Calculated properties

We ran rMS-RPBEl on V₄Ga₂GeC (space group P3̄m1, No. 164) (remark: doubtful: it includes the strain energy of another functional's geometry) and found that its energy of formation is -0.3 eV per atom.
We ran MACE-MPA-0 (machine-learned potential) on Rb₂NiCl₅ (space group I4mm, No. 107) and found that its bulk modulus is 13 GPa.